compound  symmetry  system  method  result  experiment
ScHI2  R3m, No. 160  [1-100], [0001] shear strain component = +1.5%  PET-OMat-S+D3(BJ) (machine-learned potential)  energy relative to the unstrained cell 0.089 meV/atom; shear stress 0.072 GPa  -
ordered SnS0.5Se1.5  Pmm2, No. 25  -  HSE  density of states within about 0.4 eV of the Fermi level 0.161 states/eV per atom  -
WNbSe4  Pm, No. 6  -  GFN1-xTB (tight binding)  lowest optical phonon at the zone centre (negative if imaginary) 90.51 cm⁻¹  -
manganese aluminum  P4/mmm, No. 123  uniaxial [001] strain of -1.5%  PBEsol+SOC  density of states within about 0.2 eV of the Fermi level 0.547 states/eV per atom; largest spin moment on one atom 2.249 μB; largest orbital moment on one atom, in size 0.030 μB  unstrained MnAl (τ, P4/mmm): ordered moment = 1.94 μB (for Mn)
W2Hf2N3  Imm2, No. 44  biaxial ε_∥ = -2%, (010) plane  r²SCAN  volume 11.6 Å³/atom  -
ReNb8  I4/mmm, No. 139  -  PBEsol+DMFT  largest lasting moment of a d shell in the paramagnet 0.136 μB; largest instantaneous moment of a d shell 1.735 μB; mass enhancement of the quasiparticles 1.108  -
Cu7W  Fm-3m, No. 225  -  HSE  lowest optical phonon at the zone centre (negative if imaginary) 49.82 cm⁻¹  -
Ti2SiMoC4  P3m1, No. 156  -  MACE-MPA-0 (machine-learned potential)  shear modulus (Hill average) 64.68 GPa; Young's modulus (Hill average) 172.1 GPa; elastic constant C11 265.8 GPa; elastic constant C12 122.5 GPa; elastic constant C13 116.5 GPa; elastic constant C33 281.6 GPa  -
Y4Pd3Pt  P4/mmm  -  HSE  calculated band gap 0.00 eV  -
Al2Lu3Y3N  Fmm2, No. 42  -  GGA-PBEsol  elastic Debye temperature 306.1 K  -
In3Au2Sc2  C2/m, No. 12  -  r2SCAN-L  calculated band gap 0.00 eV  -
NaRuBiSbO6  R3  +2.4% biaxial strain in the (0001) plane, other dimensions held  GGA-PBEsol  magnetic moment 0.10 μB/atom  -